trigonal CdS₅TeZn₅ (P3m1, trigonal), neutral Zn vacancy (V_Zn) (site 1 of 5), 36-atom cell | r2SCAN | average outward displacement of the defect's nearest neighbors 0.045 Å | maximum host-atom displacement Δr_max 0.234 Å
triclinic Ag₁₀BaZn₂ (P1̄, triclinic), neutral antisite Zn on the Ag sublattice (Zn_Ag) (site 1 of 6), 26-atom cell | r2SCAN | average outward displacement of the defect's nearest neighbors -0.034 Å | maximum host-atom displacement Δr_max 0.078 Å
In3AlN2P2 (Amm2), neutral P vacancy, 32-atom cell | r2SCAN | average outward displacement of the defect's nearest neighbors -0.121 Å | maximum host-atom displacement Δr_max 0.388 Å
orthorhombic As₃Ga₆InSb₄ (Imm2, orthorhombic), neutral As vacancy (V_As) (site 1 of 3), 28-atom cell | r2SCAN | average outward displacement of the defect's nearest neighbors -0.141 Å | maximum host-atom displacement Δr_max 0.990 Å